Simulation summary

Q: What does ωB97M-V without VV10//ωB97X-D3(BJ) give for gaseous GaFCl (name: chlorofluorogallium) (remark: not checked against measurements)?
A: The isotropic static electronic polarizability is 6.72 Å3.

Task: estimate the ωB97M-V without VV10//ωB97X-D3(BJ) result for gaseous Mg(SH)2 (name: bis(sulfanyl)magnesium) (remark: not checked against measurements).
Answer: isotropic static electronic polarizability 10.7 Å3

Task: estimate the ωB97M-V without VV10//ωB97X-D3(BJ) result for gaseous ClCO (name: chloroformyl radical) (remark: not checked against measurements).
Answer: isotropic static electronic polarizability 4.68 Å3

Task: estimate the ωB97M-V without VV10//ωB97X-D3(BJ) result for gaseous SiH3(nPr) (name: propylsilane) (remark: not checked against measurements).
Answer: isotropic static electronic polarizability 10.2 Å3

Q: What does ωB97M-V without VV10//ωB97X-D3(BJ) give for gaseous InMe2F (name: fluorodimethylindium) (remark: not checked against measurements)?
A: The isotropic static electronic polarizability is 9.17 Å3.

Task: estimate the ωB97M-V without VV10//ωB97X-D3(BJ) result for gaseous WSCl (name: chlorosulfidotungsten) (remark: not checked against measurements).
Answer: isotropic static electronic polarizability 11.9 Å3

Q: What does ωB97M-V without VV10//ωB97X-D3(BJ) give for gaseous IrCp(SMe2) (name: (cyclopentadienyl)(dimethyl sulfide)iridium) (remark: not checked against measurements; a ground state's spin is unsure)?
A: The isotropic static electronic polarizability is 22.5 Å3.

Q: What does ωB97M-V without VV10//ωB97X-D3(BJ) give for gaseous HfMeF2 (name: difluoro(methyl)hafnium) (remark: not checked against measurements)?
A: The isotropic static electronic polarizability is 9.20 Å3.

Task: estimate the ωB97M-V without VV10//ωB97X-D3(BJ) result for gaseous CrBr3 (name: chromium tribromide) (remark: not checked against measurements).
Answer: isotropic static electronic polarizability 15.6 Å3

Q: What does ωB97M-V without VV10//ωB97X-D3(BJ) give for gaseous IBr (name: iodine monobromide) (remark: not checked against measurements)?
A: The isotropic static electronic polarizability is 8.47 Å3.

Task: estimate the ωB97M-V without VV10//ωB97X-D3(BJ) result for gaseous SnH2Cl (name: chlorodihydridotin) (remark: not checked against measurements).
Answer: isotropic static electronic polarizability 8.64 Å3

Q: What does ωB97M-V without VV10//ωB97X-D3(BJ) give for gaseous MoCl2(NMe2) (name: dichloro(dimethylamido)molybdenum) (remark: not checked against measurements)?
A: The isotropic static electronic polarizability is 15.9 Å3.

Q: What does ωB97M-V without VV10//ωB97X-D3(BJ) give for gaseous NClBr (name: bromochloronitrogen) (remark: not checked against measurements)?
A: The isotropic static electronic polarizability is 7.21 Å3.

Q: What does ωB97M-V without VV10//ωB97X-D3(BJ) give for gaseous SiMe2F2 (name: difluorodimethylsilane) (remark: not checked against measurements)?
A: The isotropic static electronic polarizability is 7.29 Å3.

Task: estimate the ωB97M-V without VV10//ωB97X-D3(BJ) result for gaseous GaMe2(NHtBu) (name: (tert-butylamido)dimethylgallium) (remark: not checked against measurements).
Answer: isotropic static electronic polarizability 17.0 Å3

Q: What does ωB97M-V without VV10//ωB97X-D3(BJ) give for gaseous SO(OH) (name: hydroxooxosulfur) (remark: not checked against measurements)?
A: The isotropic static electronic polarizability is 4.36 Å3.

Q: What does ωB97M-V without VV10//ωB97X-D3(BJ) give for gaseous CH2FCHF (name: 1,2-difluoroethyl radical) (remark: not checked against measurements)?
A: The isotropic static electronic polarizability is 4.36 Å3.

Q: What does ωB97M-V without VV10//ωB97X-D3(BJ) give for gaseous Si(NMe2)2 (name: bis(dimethylamido)silicon) (remark: not checked against measurements)?
A: The isotropic static electronic polarizability is 15.3 Å3.

Q: What does ωB97M-V without VV10//ωB97X-D3(BJ) give for gaseous Ir(Me-amd)2 (name: bis(N,N'-dimethylacetamidinato)iridium) (remark: not checked against measurements)?
A: The isotropic static electronic polarizability is 26.8 Å3.

Task: estimate the ωB97M-V without VV10//ωB97X-D3(BJ) result for gaseous ZnMe2(NHMe2) (name: (dimethylamine)dimethylzinc) (remark: not checked against measurements).
Answer: isotropic static electronic polarizability 13.4 Å3

Task: estimate the ωB97M-V without VV10//ωB97X-D3(BJ) result for gaseous Ti(OH) (name: hydroxotitanium) (remark: not checked against measurements; a ground state's spin is unsure).
Answer: isotropic static electronic polarizability 14.9 Å3

Q: What does ωB97M-V without VV10//ωB97X-D3(BJ) give for gaseous ZnEt(NMe2) (name: (dimethylamido)(ethyl)zinc) (remark: not checked against measurements)?
A: The isotropic static electronic polarizability is 13.1 Å3.

Task: estimate the ωB97M-V without VV10//ωB97X-D3(BJ) result for gaseous Sn(NEtMe)4 (name: tetrakis(ethylmethylamido)tin) (remark: not checked against measurements).
Answer: isotropic static electronic polarizability 32.8 Å3

Q: What does ωB97M-V without VV10//ωB97X-D3(BJ) give for gaseous WO2(NH2) (name: amidodioxotungsten) (remark: not checked against measurements)?
A: The isotropic static electronic polarizability is 8.07 Å3.